compound  space group  case  functional  remark  result
CuNi  P4/mmm  (110)-oriented surface, 7.0 Å thin film  PET-OMat-S (machine-learned potential)  -  γ_surf 2.02 J m-2
L12 CuPt3  -  -  MACE-MPA-0 (machine-learned potential)  -  bulk modulus K 219 GPa
TaW2N3  P-6m2  (11-20)-oriented surface, 4.4 Å thin film  rev-vdW-DF2  -  theoretical energy band gap 0.00 eV
WMoS2Se2  Pm  2D sheet, 1-layer-thick film  GLLB-SC  -  CBM effective mass 0.39 m_e
CaMgF4  Cmmm  (010)-oriented surface, 14.3 Å thin film  PET-MAD-S 1.6 (machine-learned potential)  -  γ_surf 0.59 J m-2
Cd8Se5Te3  Cm  neutral Cd monovacancy (site 7 of 8), 32-atom supercell, referenced to the pure elements  r2SCAN  doubtful: it includes the strain energy of another functional's geometry  defect formation enthalpy ΔHf 3.16 eV
ZrWN2O2  Pc  -  PBEsol  -  average distance d_avg from Zr to the 7 nearest atoms 2.165 Å
rock-salt strontium monoselenide  -  -  LDA  -  directionally averaged hole effective mass (harmonic mean) 0.378 m_e